DFT results

Calculations on MgAg (R-3m) (-3% (0001) biaxial strain) with LDA yield a D(E) averaged from about 0.2 eV below to about 0.2 eV above EF of 0.314 states/eV per atom, an average electron speed at the Fermi level of 10.51 10⁵ m/s, a strain-induced change in total energy of 17.39 meV/atom and an average in-plane stress (tensile positive) of -5.491 GPa. Calculations on bcc Pd with SCAN yield a D(E) averaged from about 0.2 eV below to about 0.2 eV above EF of 1.206 states/eV per atom, an average electron speed at the Fermi level of 5.059 10⁵ m/s and an energy relative to fcc of 42.58 meV/atom.